| Compound | Symmetry | Case | Theory | Defect formation energy [eV] |
|---|---|---|---|---|
| Hf3Co4Si4 | Immm | neutral Hf vacancy (6-fold site), 33-atom cell, from the pure elements | r2SCAN meta-GGA | 3.81 |
| tetragonal VW₄O₁₂ | No. 139 | neutral vanadium on the tungsten site, 34-atom supercell, elemental reference states | GGA-PBEsol | -0.86 |